First-principles data

1. the reaction ZrBr* → Zr* + Br* on Al-terminated D023-ZrAl3(110): rev-vdW-DF2 (remark: this method puts whole depositions too far uphill) reaction energy relative to isolated adsorbed species, without coadsorbate interactions 0.72 eV
2. cyclo[CH(SiCl)CHCHCHCH]* → cyclo[CH(Si)CHCHCHCH]* + Cl* on Si/Ti-terminated Ti₅Si₃(0001): optB88-vdW//rev-vdW-DF2 (remark: not checked against measurements; the program warned about an electronic state) reaction energy relative to isolated adsorbed species, without coadsorbate interactions -1.31 eV
3. dissociation of adsorbed SiHCl₃ into adsorbed SiHCl₂ and adsorbed Cl on the Si-terminated (011) surface of IrSi (b < a < c setting) precovered with 7.6 Si per nm², A = 1.57 nm²: RPBE//rev-vdW-DF2 (remark: not checked against measurements; the surface itself rearranges; a pose with a barely broken bond is lower; an adsorbed state may be short-lived) reaction energy relative to isolated adsorbed species, without coadsorbate interactions -0.84 eV
4. surface dissociation step CH₃CH(CH₃)CH₃* + * → CH₃CH(CH₂)CH₃* + H* on Al/Ru-terminated RuAl(110): RPBE//rev-vdW-DF2 (remark: not checked against measurements) reaction energy relative to isolated adsorbed species, without coadsorbate interactions 0.25 eV
5. glassy Si₄O₅N₂, reaction Si-O + HCl → Si-Cl + H-O of one molecule with one Si-O bond, one representative site, d(Si–O) = 1.62 Å, ∠Si–O–Si = 124°, attacked Si bound to 3 O + 1 N, leaving O to 2 Si: PBE0-D3(BJ) on r2SCAN+rVV10 geometries (remark: the same calculation in r2SCAN+rVV10 missed its lab check on reaction energies; a learned potential made the glass; the attacked bond doesn't fully break) energy change on reaction, starting from the free gas and the gas-free glass (negative when favoured) 1.55 eV
6. SiH₃SiH₂–H bond-breaking step Si₂H₆* → SiH₃SiH₂* + H* on Si-terminated CoSi₂(111) with 0.7 iPr-dad nm⁻² preadsorbed, 1.49 nm² cell, iPr-dad: 1,4-diisopropyl-1,4-diazabutadiene: r2SCAN+rVV10//rev-vdW-DF2 (remark: not checked against measurements) reaction energy relative to isolated adsorbed species, without coadsorbate interactions -1.39 eV
7. bare NiO(100), etch step PF3(g) → F (on 1 Ni) + PF2 (on 1 O), which forms POF2, where the POF2 is held as an anion (PF3 breaking its P-F bond), 1.38 nm² cell: ωB97M-V//r2SCAN+rVV10 (remark: not checked against measurements; no Hubbard U) product energy with respect to the separated reactants 0.15 eV
8. the reaction CCCHO* → CHCC* + O* on Ir(100): optB88-vdW//rev-vdW-DF2 (remark: not checked against measurements) reaction energy relative to isolated adsorbed species, without coadsorbate interactions 0.33 eV
9. transfer of one oxygen atom from HCHO* to the surface, leaving CH₂*, on Ru(0001) initially covered with 1.9 EtCp groups/nm², A = 1.59 nm²: r2SCAN+rVV10//rev-vdW-DF2 (remark: not checked against measurements) reaction energy relative to isolated adsorbed species, without coadsorbate interactions -1.07 eV
10. the reaction Hf(cyclo[CCHCHCHCH])Cp(NH)Cl* → Hf(cyclo[CCHCHCHCH])(NH)Cl* + (Cp)* on Hf/N-terminated HfN(100): optB88-vdW//rev-vdW-DF2 (remark: this method puts whole depositions too far uphill) reaction energy relative to isolated adsorbed species, without coadsorbate interactions -0.38 eV
11. CH₃OH* → CH₂OH* + H* step on rhodium(111) carrying 2.5 preadsorbed N,N'-dimethylacetamidinate (Me-amd) ligands per nm², 1.57 nm² cell, Me-amd: N,N'-dimethylacetamidinate: RPBE//rev-vdW-DF2 (remark: not checked against measurements) reaction energy relative to isolated adsorbed species, without coadsorbate interactions 0.50 eV
12. bare (110)-oriented InAs substrate, etch step *AsH + HF(g) → F (on 1 In) + *AsH-H (HF splitting its H-F bond; once the site has reacted with 1 HF), in-plane cell area of 1.57 nm²: RPBE//r2SCAN+rVV10 (remark: not checked against measurements; the product is barely a minimum) energy of reaction (infinitely separated reactants to product) 0.43 eV
13. glassy Ta₃N₅, reaction Ta-N + CH3OH → Ta-OCH3 + H-N of one molecule with one Ta-N bond, typical-bond average, N = 3: r2SCAN+rVV10 (remark: this method missed its lab check on reaction energies; a learned potential made the glass; the search is unsure in glasses with a metal; many such bonds gave no path; at some sites the attacked bond doesn't fully break) energy change on reaction, starting from the free gas and the gas-free glass (negative when favoured) 2.44 eV
14. the reaction Hf(CH3)(Cp)* → Hf(Cp)* + CH3* on Si-terminated HfSi(210) (axes b < c < a): r2SCAN+rVV10//rev-vdW-DF2 (remark: this method puts whole depositions too far uphill) reaction energy relative to isolated adsorbed species, without coadsorbate interactions 1.12 eV
15. F-covered amorphous Al₂O₃ (7.2 F atoms/nm²), ligand transfer F* + HCOOH → HCOO* + HF, which hands HCOO to a top Al atom (originally bonded to 2 O and 2 F), cell area 1.11 nm²: HSE06-D3(BJ)//r2SCAN+rVV10 (remark: not checked against measurements; one patch of a glass that a learned potential made; the ligand ends on another atom; the surface is metastable, as it has a lower form) energy change of reaction, separated reactants to products after desorption 0.05 eV
16. the reaction SiBr* → Br* + Si* on Si-terminated Mo5Si3(110): optB88-vdW//rev-vdW-DF2 (remark: not checked against measurements) reaction energy relative to isolated adsorbed species, without coadsorbate interactions -0.20 eV
17. glassy Ta₂O₅, reaction Ta-O + H2S → Ta-SH + H-O of one molecule with one Ta-O bond, typical-bond average, N = 3: PBE0-D3(BJ) on r2SCAN+rVV10 geometries (remark: the same calculation in r2SCAN+rVV10 missed its lab check on reaction energies; a learned potential made the glass; the search is unsure in glasses with a metal; many such bonds gave no path; at some sites the attacked bond doesn't fully break) energy change on reaction, starting from the free gas and the gas-free glass (negative when favoured) 1.20 eV
18. reaction Mo(NH3)Cp2* → Mo(NH3)(Cp)* + (Cp)* on Mo/N-terminated β-Mo2N(001): optB88-vdW//rev-vdW-DF2 (remark: this method puts whole depositions too far uphill; an adsorbate's ring lies on the surface, and has nearly left its metal) reaction energy relative to isolated adsorbed species, without coadsorbate interactions -0.10 eV
19. reaction Al(CH3CH(CH2)CH3)(iPr-amd)* → Al(CH3CH(CH2)CH3)* + iPr-amd* on Al-terminated NiAl(100), iPr-amd: N,N'-diisopropylacetamidinate: r2SCAN+rVV10//rev-vdW-DF2 (remark: this method puts whole depositions too far uphill) reaction energy relative to isolated adsorbed species, without coadsorbate interactions -0.43 eV
20. surface step H₂* → 2 H* over Si-terminated NiSi₂(111) carrying 7.8 Cl per nm², A = 1.15 nm²: RPBE//rev-vdW-DF2 (remark: not checked against measurements) reaction energy relative to isolated adsorbed species, without coadsorbate interactions 0.54 eV
21. MgCl₂ (101̄4) surface, ligand transfer Cl* + Hacnac → acnac* + HCl (acnac = 4-iminopent-2-en-2-olate), which hands acnac to a top Mg atom (originally bonded to 5 Cl), cell area 1.56 nm²: HSE06-D3(BJ)//r2SCAN+rVV10 (remark: not checked against measurements; the product has a lower form) energy change of reaction, separated reactants to products after desorption 0.55 eV, ΔE_des of the gaseous product 0.43 eV
22. SiH₃Cl* dissociation into SiH₃* and Cl* on Si-terminated TaSi₂(101̄2) with 6.5 preadsorbed I atoms per nm², A = 1.53 nm²: rev-vdW-DF2 (remark: not checked against measurements; the surface itself rearranges; an adsorbed state may be short-lived; the layer rearranges into a higher form than its reference, and a lower one may exist; the search may have missed a lower arrangement of the layer) reaction energy relative to isolated adsorbed species, without coadsorbate interactions 1.01 eV
23. reaction Al(CH₃)₂Cl* + CuI* → Al(CH₃)₂ClI* + Cu* on Al/Cu-terminated η2-CuAl(001) (axes b < c < a): RPBE//rev-vdW-DF2 (remark: this method puts whole depositions too far uphill) reaction energy relative to isolated adsorbed species, without coadsorbate interactions 0.56 eV
24. 5-fold site on the ScF₃(100) surface, ligand transfer F* + BCl3 → Cl* + BFCl2, which hands Cl to a top Sc atom (originally bonded to 5 F; already with 1 Cl in place of as many F), cell area 1.62 nm²: ωB97M-V//r2SCAN+rVV10 (remark: not checked against measurements; other bonds change too; the product has a lower form) energy change of reaction, separated reactants to products after desorption 0.04 eV, ΔE_des of the gaseous product 0.68 eV